Calculated properties

Q: What does r²SCAN give for the (110) surface of Ti3Pt5 (P4/mmm) (11.7 Å film)?
A: The computed energy gap is 0.00 eV.

Q: What does r2SCAN+SOC give for the Nb-Mo-W-Al compound NbMoW12Al2 (C2/m)?
A: The volume is 15.8 Å³ per atom.

Q: What does PBEsol give for IrCo10Ni3 (P3m1)?
A: The bulk modulus is 246 GPa.

Q: What does r2SCAN+D3(BJ) give for the Ti-Ga compound Ti3Ga (Pm-3n)?
A: The mean density of states in a window of roughly ±0.4 eV centred on E_F is 1.222 states/eV per atom.